At the r2SCAN-L level, SrAsH in R3m (+1.5% biaxial strain in the (0001) plane) shows an orientationally averaged effective hole mass (harmonic average) of 0.306 m_e, a median of the energy distribution of optical transitions of 4.356 eV, an elastic strain energy of 2.004 meV/atom and an average in-plane stress (σ$_{xx}$ + σ$_{yy}$)/2 (tensile > 0) of 1.067 GPa.